First-principles data

Formula & Case & Method & Remark & μ − E$_{VBM}$ at an areal hole density of 10×10¹³ cm⁻² [meV] & μ − E$_{VBM}$ at an areal hole density of 3×10¹³ cm⁻² [meV] & μ − E$_{VBM}$ at an areal hole density of 1×10¹³ cm⁻² [meV] & E$_F$ − E$_{CBM}$ at an electron doping of 1×10¹³ cm⁻² [meV] & E$_F$ − E$_{CBM}$ at an electron doping of 3×10¹³ cm⁻² [meV] \\
\hline
CuInP2S6-type monolayer of CuGaP2Se6 in its polar form & the polar form is taken with its dipole pointing up, doped by two symmetric gates, carriers at 300 K, atoms held fixed & r2SCAN+rVV10 & not checked against measurements; rough if the carriers fill a light pocket & -92 & -23 & 12 & 121 & 303 \\